Computed values

| Compound | Case | Functional | Remark | Result |
|---|---|---|---|---|
| gas-phase dissociation GeH2Ph⁻ → GeHPh⁻ + H | - | ωB97M-V//ωB97X-D3(BJ) | not checked against measurements | ΔE_diss(0 K) 2.91 eV |
| amorphous In-Ga-Zn-O (In:Ga:Zn = 2:1:1) | Zn atom (bonded to 3 O; to 4 O without the defect; 2.35 Å from the defect) at an O vacancy holding one H (charge -1; as H on metal; the missing O was bonded to 2 In and 2 Zn; nearest metals Zn at 1.5 Å, In at 2.1 Å, In at 2.2 Å, Zn at 2.4 Å and In at 3.4 Å) | HSE06 on r2SCAN geometries | such values missed their lab check; a learned potential made the glass; it may ionize in a larger cell; metals trap two of the electrons, and in HSE06 such forms are almost never as stable as charge +1 | C_Q(⁶⁷Zn) 54.7 MHz |
| interstitial O at the 180° domain wall on (010) in polar orthorhombic (Pca21) HfO2 | with the tetragonal pattern reversed and the polar layers in register, which is locally Pbca, charge -2, defect at (0, 0, 0.5) of the non-polar parent's cell, one defect per 53 Å² of wall, wall moving with oxygen crossing the cation plane | r2SCAN on r2SCAN+rVV10 geometries | not checked against measurements | energy barrier for moving the defect-free domain wall over the same wall area 0.856 eV |
| one cobalt atom on an unsupported 1T-phase TiS₂ monolayer with one sulfur vacancy on the upper side | - | RPBE on r2SCAN+rVV10 geometries | not checked against measurements | out-of-plane diffusion barrier across the sheet from the top side, from the landing site 1.54 eV; bottom-to-top penetration barrier (E_b) from the as-landed adsorbed state 1.96 eV; permeation barrier across the sheet, referenced to the lowest-energy site 2.12 eV |
| atomic N on the Ta(110) surface | 1.6 N atoms/nm², most stable site | rev-vdW-DF2 | - | smallest of the three nitrogen vibration frequencies in the rigid-lattice approximation 289 cm⁻¹; wavenumber ν̃ of the second highest of three localised nitrogen vibrations in a static lattice 447 cm⁻¹; ν_max(N) (highest of 3 modes, fixed host) 743 cm⁻¹ |
| dissociative electron attachment to gas-phase ReO₂(OH) yielding ReO(OH)⁻ + O | - | PBE0-D3(BJ)//ωB97X-D3(BJ) | not checked against measurements | thermodynamic threshold (T = 0 K) 5.19 eV |
| amorphous form of InGaZnO₄ | Ga atom (neighbours O at 1.80, 1.86 and 1.87 Å; H at 1.60 Å; nearest metal In at 2.95 Å; 1.6 Å from the defect) at interstitial H (charge -1; as H on metal; nearest metals Ga at 1.6 Å, Zn at 1.8 Å, Zn at 2.9 Å, Zn at 3.2 Å and Zn at 3.3 Å) | r2SCAN | such values missed their lab check; a learned potential made the glass; the structure isn't a minimum in HSE06; usually not the lowest form at this charge | ⁷¹Ga quadrupolar coupling constant C_Q 12.2 MHz; quadrupolar asymmetry parameter η_Q 0.10 |
| CHCHC* → CHC* + CH* on Mo(110) | - | optB88-vdW//rev-vdW-DF2 | the same calculation in rev-vdW-DF2 missed its lab check | activation energy (E_a) relative to the adsorbed reactant state 0.40 eV |
| amorphous In-Ga-Zn-O (In:Ga:Zn = 3:1:2) | O atom (of a hydroxyl; neighbours Ga at 1.91 Å (which has 4 O), Zn at 1.92 Å (4 O); H at 0.988 Å; 0.99 Å from the defect) at interstitial H (charge +1; as a hydroxyl; nearest metals Zn at 2.2 Å, Ga at 2.5 Å, Ga at 2.8 Å, Zn at 2.8 Å and In at 3.0 Å) | r2SCAN ΔSCF | a learned potential made the glass; without the cell's charged background, about 0.2 eV higher per unit of positive charge | ΔE_B(O 1s) with respect to the pristine-film O average 1.69 eV |
| hydrogen-terminated 4H-SiC(0001) with a single Si–H bond on every outermost Si atom | F atom (bonded to Si of the surface; accepting an H bond from F) of reacted XeF2 (split into Xe (with no bond to the surface), HF (with H from the slab, with no bond to the surface) and F (on Si)), coverage 1.02 per nm² | r2SCAN ΔSCF on r2SCAN+rVV10 geometries | not checked against measurements; other products may be lower | chemical shift ΔE_b of the fluorine 1s binding energy relative to fluorine bonded to xenon in XeF₂ vapour 0.02 eV; F 1s CLS in the initial-state approximation, relative to F bonded to Xe in isolated XeF₂ molecules 0.87 eV; final-state contribution to the F 1s core-level shift relative to F bonded to Xe in gas-phase XeF₂ -0.85 eV |
| low quartz (O₂Si) | pair made of an arsenic dopant on a silicon site and a fluorine dopant on an oxygen site, charge -1, spin 1/2, about C1 symmetry, nucleus: As with 3 O at 1.83 to 2.04 Å, part of the defect and with the most spin | r2SCAN on HSE06 geometries | this charge is never the stable one | C_Q(⁷⁵As) -264 MHz; net spin within the atom's Voronoi cell 0.670 electrons |
| an extra Na atom in amorphous TaN | relaxed from the largest voids, mean over sites | RPBE on r2SCAN geometries | not checked against measurements; a learned potential made the glass | formation energy in the Na-rich limit (bulk Na reference) 0.90 eV |
| rearranged clean β-Si₃N₄(0001) following N → 3 F substitution at 1.3 sites/nm² | 1.50 nm² cell | rev-vdW-DF2//r2SCAN+rVV10 | a rebuilt layer, which a real surface needn't reach | shift of the vacuum level from the unmodified surface, relative to the potential deep in the slab 0.49 eV |
| ClF₃ on Si(111) terminated by one H atom per surface Si atom | coverage 0.87 per nm², intact | r2SCAN+rVV10 | at best metastable, as a reacted form is lower in r2SCAN+rVV10 | shortest bond length between an Cl atom of the adsorbate and an H atom of the surface 1.96 Å; largest change in Cl–F bond distance upon adsorption 0.051 Å |
| aqueous conversion of [Ce(C3H2O4)(OH)(H2O)6] (dodecahedral, doublet, ligand bound by 1 carboxyl O) to [Ce(C3H2O4)(OH)(H2O)4] (capped octahedral, doublet, ligand bound by 2 carboxyl O) | balanced by liquid water; ligand, in any protonation state: malonate | PBE0-D3(BJ)/SMD//B3LYP-D4 with no outer waters | not checked against measurements | Gibbs energy change under standard-state conditions at 25 °C -15.7 kJ mol⁻¹ |
| gas-phase ion-pair process e⁻ + TaCl₄(OH) → TaCl₄⁺ + OH⁻ + e⁻ | - | ωB97M-V//ωB97X-D3(BJ) | not checked against measurements | thermodynamic threshold (T = 0 K) 9.83 eV |